{"compound": "CdKFCl2", "space_group": "P21/m, no. 11", "system": "neutral hydrogen interstitial, 30-atom supercell", "method": "PBEsol+D3(BJ)", "total spin moment per cell [Bohr magnetons]": 1, "highest spin moment of any atom [Bohr magnetons]": 0.521}
{"compound": "CsAuSe2S", "space_group": "C2/c", "system": "(001) surface, 7.0 Å film", "method": "r2SCAN+D3(BJ)+SOC", "remark": "doubtful: it includes the strain energy of another functional's geometry", "surface energy σ [J/m2]": 0.19}
{"compound": "NbHf4C2N3", "space_group": "I4mm, no. 107", "method": "hybrid DFT (HSE06)", "DOS near EF (about ±0.2 eV) [states/eV per atom]": 0.273}
{"compound": "AuK5Cl4", "space_group": "C2/m, no. 12", "system": "(110) face, 12.6 Å thick film", "method": "DFT (LDA)", "E_vac − E_CBM [eV]": 2.04}
{"compound": "Al3LaS6", "space_group": "R3, no. 146", "method": "DFT-PBEsol", "remark": "doubtful: the cell and its end members may not have kept one structure", "enthalpy of mixing ΔH_mix from the R-3c end members La2S3 and Al2S3 [meV per atom]": 73.14}
{"compound": "HfPdSi", "space_group": "P31m", "method": "DFT (LDA)", "DOS near EF (about ±0.4 eV) [states/eV per atom]": 0.441}
{"compound": "RhKCs2Cl6", "space_group": "Fm-3m, no. 225", "method": "DFT-PBEsol", "mean atomic volume [Å^3/atom]": 29.1}
{"compound": "InPd6Sb", "space_group": "P-6m2, no. 187", "system": "neutral nitrogen interstitial, 24-atom supercell", "method": "BLYP", "DOS near EF (about ±0.4 eV) [states/eV per atom]": 0.428}